In4Sn4Bi [I4/mmm] by r2SCAN → states at Fermi level with spin-orbit coupling 0.46 per eV per atom
Mg(H2PO4)2·4H2O [P-1] by HSE06 → computed least direct gap 7.65 eV, computed band gap with spin-orbit coupling 7.59 eV
Cu3CaSr2O6 [P4/mmm] by r2SCAN → hydrostatic bulk modulus 97.4 GPa
InPd4Ca2Si3 [P-4m2] by r2SCAN → resistivity times mean free path along worst axis 23.0 ×10⁻¹⁶ Ω m²